Calculated properties

hydroxylated monoclinic HfO2(-111), with 2.3 terminal OH and 2.3 bridging OH per nm², N atom (in C4H12N2Sb; bonded to 2 C and Sb, and to Hf of the surface; one of 2 alike) of the adsorbed product of the step O-H* + Sb(NMe2)3 → O-Sb(NMe2)2* + HNMe2, coverage 0.76 per nm² by r²SCAN ΔSCF on r²SCAN+rVV10 geometries (remark: not checked against measurements; the product may have lower forms; less sure, as electrons probably drifted into a level that the hole pulls down) => core-level N 1s binding-energy shift (relative to N bonded to 2 C and Sb in gaseous Sb(NMe2)3) 0.54 eV, final-state (screening) part of the N 1s shift (relative to N bonded to 2 C and Sb in gaseous Sb(NMe2)3) -1.14 eV
(0001) surface of β-Si₃N₄ with NH₂ and NH coverages of 6.0 and 6.0 nm⁻², N atom (in a molecule with no bond to the surface; bonded to 2 C and Ti; accepting an H bond from N; one of 4 alike) of intact adsorbed Ti(NMe2)4, coverage 0.67 per nm² by PBEsol ΔSCF on r²SCAN+rVV10 geometries (remark: not checked against measurements) => ΔEB(N 1s) relative to N bound to 2 C and Ti in TDMAT vapor -0.68 eV
Si3N4 on the polar faces of Al0.25Ga0.75N, N atom (bonded to 4 Si at 1.75 to 1.93 Å; 2.1 Å from the defect's centre; 4.2 Å into the amorphous Si3N4 from the interface at the N face (000-1) of Al0.25Ga0.75N) at an N vacancy (charge +1; 4.0 Å into the amorphous Si3N4 from the interface at the N face (000-1) of Al0.25Ga0.75N) in a stack by HSE06 ΔSCF (remark: atoms' shifts narrowly missed their lab check; one small model of the interface) => ΔBE (N 1s, same atom, with defect minus without) 1.95 eV
SiO₂ on the Si₃N₄ substrate, N atom (bonded to 3 Si at 1.73 to 1.85 Å; 2.6 Å from the defect's centre; 1.1 Å into the amorphous Si3N4 from the interface) at an O vacancy (charge 0; 0.4 Å into the amorphous SiO2 from the interface) in a stack by HSE06 ΔSCF (remark: atoms' shifts narrowly missed their lab check; one small model of the interface) => ΔBE (N 1s, same atom, with defect minus without) -0.03 eV